Calculated properties

| compound | space group | system | theory | remark | frequency below which phonons contribute 50% of κ_L [THz] | MFP at the 50% point of the phonon thermal conductivity accumulation function [nm] |
|---|---|---|---|---|---|---|
| MgO | Fm-3m, no. 225 | O vacancy, q = +2, defect density 1×10²⁰ cm⁻³, RTA at 300 K, without phonon-carrier scattering | HSE06 (partly with r²SCAN force constants) + T-matrix and Boltzmann transport | the same calculation in r2SCAN missed its lab check on dopants that give free carriers; the defect's scattering is probably a little low; a lower structure may have been missed; this charge state may not be the stable one | 5.6 | 35 |
| bixbyite In2O3 | Ia-3, no. 206 | tin substitutional on indium (SnIn), S6 site of the In sublattice, net charge +1, 1x10^20 defects per cm^3, RTA solution at 300 K, ignoring scattering by free electrons and holes | HSE06 (partly with r²SCAN force constants) + T-matrix and Boltzmann transport | the same calculation in r2SCAN missed its lab check on dopants that give free carriers; the defect's scattering is probably a little low | 1.6 | 130 |
| c-BAs | - | silicon substitutional on boron (SiB), q = +1, defect density 1×10²⁰ cm⁻³, RTA at 300 K, without phonon-carrier scattering | HSE06 (partly with r²SCAN force constants) + T-matrix and Boltzmann transport | the same calculation in r2SCAN missed its lab check on dopants that give free carriers | 4.5 | 370 |
| wurtzite BeO | P63mc | interstitial F, charge -1, no free-carrier scattering, 1e20 defects/cm³, 300 K, relaxation-time approximation | HSE06 (partly with r²SCAN force constants) + T-matrix and Boltzmann transport | the same calculation in r2SCAN missed its lab check on dopants that give free carriers; the defect's scattering is probably a little low | 6.4 | 63 |
| α-GaN | - | iron substitutional on gallium (FeGa), charge state +1, 4 unpaired electrons, free-carrier scattering neglected, defect concentration 1 × 10²⁰ cm⁻³, T = 300 K, RTA | PBEsol (partly with r²SCAN force constants) + T-matrix and Boltzmann transport | the same calculation in r2SCAN missed its lab check on dopants that give free carriers; the defect's scattering is probably a little low; leaves out scattering by the defect's spin or reorientation; from a small supercell, whose images affect the defect strongly; sensitive to a small gap between the defect's levels | 2.2 | 460 |
| zinc-blende AlAs | - | carbon substitutional on arsenic (CAs), q = -1, defect density 1×10²⁰ cm⁻³, RTA at 300 K, without phonon-carrier scattering | HSE06 (partly with r²SCAN force constants) + T-matrix and Boltzmann transport | the same calculation in r2SCAN missed its lab check on dopants that give free carriers; the defect's scattering is probably a little low | 1.7 | 420 |
| wurtzite AlN | - | molybdenum substitutional on aluminum (MoAl), q = +3, defect density 1×10²⁰ cm⁻³, RTA at 300 K, without phonon-carrier scattering | HSE06 (partly with r²SCAN force constants) + T-matrix and Boltzmann transport | the same calculation in r2SCAN missed its lab check on dopants that give free carriers; the defect's scattering is probably a little low; from a small supercell, whose images affect the defect strongly | 2.8 | 620 |
| zinc-blende SiC | - | iridium substitutional on carbon (IrC), q = +1, defect density 1×10²⁰ cm⁻³, RTA at 300 K, without phonon-carrier scattering | r²SCAN + T-matrix and Boltzmann transport | this method missed its lab check on dopants that give free carriers; the defect's scattering is probably a little low | 5.9 | 140 |
| Si-I | - | substitutional platinum (PtSi), defect charge +1, spin moment 1 μ_B, 1×10²⁰ defects per cm³, 300 K, BTE-RTA, phonon-electron scattering not included | PBEsol (partly with r²SCAN force constants) + T-matrix and Boltzmann transport | the same calculation in r2SCAN missed its lab check on dopants that give free carriers; leaves out scattering by the defect's spin or reorientation; rough, as its electronic state depends on the k-points | 3.4 | 67 |
| beta-Si3N4 | P63/m | Ge on Si's site, neutral, 1e20 defects/cm³, 300 K, relaxation-time approximation | PBEsol (partly with r²SCAN force constants) + T-matrix and Boltzmann transport | the same calculation in r2SCAN missed its lab check; this method makes the pure crystal's conductivity far too high | 3.4 | 290 |
| zinc-blende InP | - | niobium substitutional on indium (NbIn), charge q = 0, 2S = 2, n_def = 1×10²⁰ cm⁻³, T = 300 K, BTE-RTA | r²SCAN + T-matrix and Boltzmann transport | this method missed its lab check; leaves out scattering by the defect's spin or reorientation | 1.3 | 550 |
| cubic diamond (C) | - | substitutional fluorine (FC), charge state -1, 2 unpaired electrons, free-carrier scattering neglected, defect concentration 1 × 10²⁰ cm⁻³, T = 300 K, RTA | PBEsol (partly with r²SCAN force constants) + T-matrix and Boltzmann transport | the same calculation in r2SCAN missed its lab check on dopants that give free carriers; leaves out scattering by the defect's spin or reorientation; from a small supercell, whose images affect the defect strongly | 5.3 | 1600 |
| 3C-GaP | - | molybdenum substitutional on gallium (MoGa), charge state +1, 2 unpaired electrons, free-carrier scattering neglected, defect concentration 1 × 10²⁰ cm⁻³, T = 300 K, RTA | PBEsol (partly with r²SCAN force constants) + T-matrix and Boltzmann transport | the same calculation in r2SCAN missed its lab check on dopants that give free carriers; the defect's scattering is probably a little low; leaves out scattering by the defect's spin or reorientation; from a small supercell, whose images affect the defect strongly | 1.7 | 560 |
| ZnInGaO4 | R3m, no. 160 | calcium substitutional on gallium (CaGa), ordered structure, -1 charge state, defect concentration 1×10²⁰ cm⁻³, 300 K, RTA, electron-phonon scattering neglected | HSE06 (partly with r²SCAN force constants) + T-matrix and Boltzmann transport | the same calculation in r2SCAN missed its lab check on dopants that give free carriers; the defect's scattering is probably a little low; the real, disordered material conducts heat much less well | 1.7 | 210 |
| zinc-blende AlP | F-43m | O on P's site, charge +1, O relaxed off the site, no free-carrier scattering, 1e20 defects/cm³, 300 K, relaxation-time approximation | r²SCAN + T-matrix and Boltzmann transport | this method missed its lab check on dopants that give free carriers; the defect's scattering is probably a little low | 2.2 | 280 |
| baddeleyite-type HfO2 | - | carbon substitutional on oxygen (CO), O site with CN = 3, q = -2, defect conc. 1E20/cm3, T = 300 K, relaxation-time approx., excl. free-carrier scattering | PBEsol (partly with r²SCAN force constants) + T-matrix and Boltzmann transport | the same calculation in r2SCAN missed its lab check on dopants that give free carriers; the defect's scattering is probably a little low; the host's anharmonic force constants fit less well than usual | 2.1 | 38 |
| zinc-blende InAs | F-43m | Te on As's site, charge +1, no free-carrier scattering, 1e20 defects/cm³, 300 K, relaxation-time approximation | PBEsol (partly with r²SCAN force constants) + T-matrix and Boltzmann transport | the same calculation in r2SCAN missed its lab check on dopants that give free carriers; the defect's scattering is probably a little low; the host's gap nearly or wholly closes in this functional | 0.93 | 310 |
| diamond-cubic Ge | - | substitutional hafnium (HfGe), q = 0, Hf displaced into an interstitial–vacancy-like geometry, n_def = 1 × 10²⁰ cm⁻³, T = 300 K, BTE-RTA | HSE06 (partly with r²SCAN force constants) + T-matrix and Boltzmann transport | the same calculation in r2SCAN missed its lab check; rough, as its electronic state depends on the k-points | 0.62 | 650 |
| rutile SnO2 | P4_2/mnm, no. 136 | phosphorus substitutional on tin (PSn), q = +1, defect density 1×10²⁰ cm⁻³, RTA at 300 K, without phonon-carrier scattering | HSE06 (partly with r²SCAN force constants) + T-matrix and Boltzmann transport | the same calculation in r2SCAN missed its lab check on dopants that give free carriers; the defect's scattering is probably a little low | 2.5 | 94 |
| zinc-blende BP | F-43m, no. 216 | P vacancy, q = +1, defect density 1×10²⁰ cm⁻³, RTA at 300 K, without phonon-carrier scattering | HSE06 (partly with r²SCAN force constants) + T-matrix and Boltzmann transport | the same calculation in r2SCAN missed its lab check on dopants that give free carriers; from a small supercell, whose images affect the defect strongly; a lower structure may have been missed; this charge state may not be the stable one | 2.7 | 840 |
| zinc-blende GaAs | F-43m, no. 216 | phosphorus substitutional on gallium (PGa), neutral defects, 1 × 10²⁰ cm⁻³, 300 K, RTA | PBEsol (partly with r²SCAN force constants) + T-matrix and Boltzmann transport | the same calculation in r2SCAN missed its lab check; from a small supercell, whose images affect the defect strongly; the force constants are rough | 2.1 | 64 |
| monoclinic Ga2O3 | - | magnesium substitutional on gallium (MgGa), 1×10²⁰ cm⁻³ defects of charge -1 on octahedral gallium sites, 300 K, within the RTA, free-carrier scattering omitted | HSE06 (partly with r²SCAN force constants) + T-matrix and Boltzmann transport | the same calculation in r2SCAN missed its lab check on dopants that give free carriers; the defect's scattering is probably a little low | 2.2 | 76 |
| alpha-Al2O3 | R-3c | Ce on Al's site, charge +1, no free-carrier scattering, 1e20 defects/cm³, 300 K, relaxation-time approximation | r²SCAN + T-matrix and Boltzmann transport | this method missed its lab check on dopants that give free carriers; the defect's scattering is probably a little low; may not be converged in the phonon mesh | 5.3 | 31 |
| monoclinic ZrO2 | P21/c | F on O's site, threefold O site, charge +1, no free-carrier scattering, 1e20 defects/cm³, 300 K, relaxation-time approximation | PBEsol (partly with r²SCAN force constants) + T-matrix and Boltzmann transport | the same calculation in r2SCAN missed its lab check on dopants that give free carriers; the defect's scattering is probably a little low; the host's anharmonic force constants fit less well than usual | 2.8 | 28 |